First-principles data

a-SiO2 with CH3 bonded to surface Si at 4.1 groups/nm², Al atom (in C2H6Al; bonded to 2 C, and to O of the surface) of reacted AlMe3 (split into C2H6Al (on O) and CH3 (on Si)), surface coverage 0.69 nm⁻²; HSE06 ΔSCF on r2SCAN+rVV10 geometries (remark: its lab check passed, but had no case like this; one small patch, and a learned potential made the glass; its calibration, in a metal, may not carry over; other products may be lower); aluminum 2p3/2 ionisation energy referred to the adsorbate-free surface's vacuum level after calibration against a single measured line 79.23 eV
clean (0001) face of Al2O3 in the alpha phase, surface Al atom (bonded to 3 O, and to N of the adsorbate; 0.5 Å above the adsorbate-free surface's top heavy atom) beside the adsorbed product of the step SiMe3(NMe2) → SiMe3* + NMe2*, surface coverage 0.73 nm⁻²; PBEsol ΔSCF on r2SCAN+rVV10 geometries (remark: its lab check passed, but had no case like this; its calibration, in a metal, may not carry over; the product may have lower forms); aluminum 2p3/2 ionisation energy referred to the adsorbate-free surface's vacuum level after calibration against a single measured line 77.05 eV